Simulation summary

compound	symmetry	method	result
TaCoNi14	Amm2	r2SCAN	Ta-site μ_spin magnitude (incl. SOC) 0.17 Bohr magnetons; Co-site μ_spin magnitude (incl. SOC) 1.55 Bohr magnetons; spin contribution to the total magnetic moment with SOC 9.60 μB per formula unit
Cu2Sc2Ge4O13	P21/m	r2SCAN	C11 127 GPa; C12 48.9 GPa; C13 77.0 GPa; C22 101 GPa; C23 66.4 GPa; C33 280 GPa